First-principles data

BTl₂Zr₂ (space group P3̄m1) by r2SCAN -> enthalpy of formation -0.38 eV/atom
HgO₇U₂ (space group C2/m), gap: HSE06, wavelength: 589, thickness: 500 by an independent-particle absorption spectrum with spin-orbit coupling (PBE, with HSE06's shift) -> calculated absorption onset offset E_onset − E_g including SOC 0.34 eV, variation of the optical absorption onset with polarisation (SOC included) 0.05 eV, absorption coefficient at 589 nm with SOC 0.00 per μm, maximum theoretical photovoltaic efficiency of a 500 nm thick absorber layer including spin-orbit coupling 2.7 %, SOC-included refractive index at a wavelength of 589 nm 2.89, Δn (589 nm, with SOC) 0.199